First-principles data

(010)-oriented Nb12 O44 Sn7 surface (P-1) by r2SCAN => semi-local DFT ionization potential (IP) 8.21 eV, electron affinity at the semilocal level 5.10 eV
LiTlBa2Mg4W2O8(PO4)4 (R3), (0001) surface by r2SCAN => semi-local DFT ionization potential (IP) 9.51 eV, electron affinity at the semilocal level 6.88 eV
NaNbF6 (R-3), (0001) surface by r²SCAN+rVV10 => semi-local DFT ionization potential (IP) 11.04 eV, electron affinity at the semilocal level 4.87 eV
RaGe2O5 (P-1), (12-1) surface by r2SCAN (remark: a learned potential puts a cut that couldn't be used 0.07 J/m² lower) => semi-local DFT ionization potential (IP) 6.17 eV, electron affinity at the semilocal level 2.65 eV
bismuthyl nitrate (BiO(NO3)) (Pcca), (010) surface by r²SCAN+rVV10 => semi-local DFT ionization potential (IP) 8.73 eV, electron affinity at the semilocal level 5.71 eV
(001)-oriented As2 Ga1 In2 Li1 Te2 surface (P-4m2), against: TiO2 by r²SCAN+rVV10 => semi-local DFT ionization potential (IP) 4.02 eV, electron affinity at the semilocal level 3.18 eV
(0001)-oriented Cd1 F1 H1 O2 Zn1 surface (R-3m) by r²SCAN+rVV10 => semi-local DFT ionization potential (IP) 8.24 eV, electron affinity at the semilocal level 6.31 eV
tetragonal BiOCl (P4/nmm), (001) surface by r²SCAN+rVV10 => semi-local DFT ionization potential (IP) 7.78 eV, electron affinity at the semilocal level 4.80 eV
wurtzite BeTe (P63mc), (10-10) surface by r2SCAN => semi-local DFT ionization potential (IP) 5.33 eV, electron affinity at the semilocal level 2.76 eV
rhombohedral LaAlO3 (R-3c), (11-20) surface by r²SCAN+rVV10 (remark: about 1.3 eV less on a face of like energy) => semi-local DFT ionization potential (IP) 6.84 eV, electron affinity at the semilocal level 2.50 eV
(210)-oriented orthorhombic Y2TiO5 surface (Pnma), against: GaAs by r2SCAN => semi-local DFT ionization potential (IP) 6.56 eV, electron affinity at the semilocal level 2.69 eV
(100)-oriented C3 Y4 surface (I-43d), atoms: as cut by r²SCAN+rVV10 => semi-local DFT ionization potential (IP) 3.78 eV, electron affinity at the semilocal level 3.06 eV
Ca2YGa3HfSi2O14 (C2), (100) surface, against: SiC by r2SCAN => semi-local DFT ionization potential (IP) 7.31 eV, electron affinity at the semilocal level 2.57 eV
(10-14)-oriented As3 Ge2 Li1 O12 surface (R-3c) by r²SCAN+rVV10 => semi-local DFT ionization potential (IP) 7.97 eV, electron affinity at the semilocal level 4.91 eV
nickel(II) metavanadate (NiV2O6) (C2/c), (100) surface by r²SCAN+U+rVV10 => semi-local DFT ionization potential (IP) 9.17 eV, electron affinity at the semilocal level 6.36 eV
(01-2)-oriented Cr5 O28 Re2 Sc4 surface (P1) by r²SCAN+rVV10 (remark: from the mean of two faces 0.3 eV apart; the crystal distorts in a learned potential) => semi-local DFT ionization potential (IP) 8.73 eV, electron affinity at the semilocal level 6.17 eV
(12-1)-oriented Bi1 La1 O4 surface (C2/c) by r2SCAN => semi-local DFT ionization potential (IP) 6.41 eV, electron affinity at the semilocal level 4.96 eV
(110)-oriented F4 O1 Zn3 surface (Cmcm) by r²SCAN+rVV10 (remark: about 0.3 eV more on a face of like energy) => semi-local DFT ionization potential (IP) 7.02 eV, electron affinity at the semilocal level 4.02 eV
(100)-oriented Ga1 O8 Ti2 V1 surface (Pmma) by r²SCAN+rVV10 => semi-local DFT ionization potential (IP) 7.63 eV, electron affinity at the semilocal level 5.86 eV
(110)-oriented zinc orthosilicate phase II surface, atoms: as cut by r2SCAN => semi-local DFT ionization potential (IP) 8.51 eV, electron affinity at the semilocal level 5.11 eV
(0001)-oriented O11 S2 Sb2 surface (R32) by r²SCAN+rVV10 => semi-local DFT ionization potential (IP) 9.66 eV, electron affinity at the semilocal level 6.61 eV
(011)-oriented Bi1 F8 Hg1 surface (P-1) by r²SCAN+rVV10 (remark: a learned potential puts a cut that couldn't be used 0.08 J/m² lower) => semi-local DFT ionization potential (IP) 9.79 eV, electron affinity at the semilocal level 8.00 eV
(110)-oriented Cs2 Ge1 Mg1 S2 Te2 surface (P-421m) by r2SCAN => semi-local DFT ionization potential (IP) 3.30 eV, electron affinity at the semilocal level 1.34 eV
AgPb3F8 (P4/mbm), (101) surface by r²SCAN+rVV10 (remark: edges about 0.3 eV deeper on a face of like energy) => semi-local DFT ionization potential (IP) 6.44 eV, electron affinity at the semilocal level 5.21 eV